Compound & System & Functional & Remark & Rising-edge energy at 0.25 Mb in the O K-edge absorption spectrum [eV] & Normalized first moment of the O K-edge XAS spectrum over 528–548 eV [eV] & X-ray absorption peak energy Ep (O K edge, 1st of 3 peaks) [eV] & E_peak (O K-edge XAS, 2nd of 3 peaks) [eV] & O K-edge photoabsorption peak location (no. 3 of 3) [eV] \\
\hline
amorphous InGaZnO4 of low density (4.75 g/cm³) & O atom (neighbours Zn at 1.84 Å (which has 3 O), Zn at 1.91 Å (4 O), In at 2.02 Å (4 O)), defect-free, quenched sample 6, rearranged to a lower form, 1 eV broadening, energy scale calibrated to ZnO's measured peak & r²SCAN with half a core hole & such values missed their lab check; a learned potential made the glass & 531.86 & 538.73 & 534.9 & 537.2 & 543.8 \\
amorphous gallium zinc oxide with an atomic Ga:Zn ratio of 1:1 & O atom (neighbours Ga at 1.80 Å (which has 4 O), Zn at 1.98 Å (4 O), Ga at 2.02 Å (5 O)), quenched sample no. 6, free of defects, convolved with a 1 eV broadening function, energies calibrated on the observed peak of ZnO & LAK with a full core hole on r²SCAN geometries & such values missed their lab check; a learned potential made the glass & 531.84 & 538.54 & 535.2 & 538.0 & 541.1 \\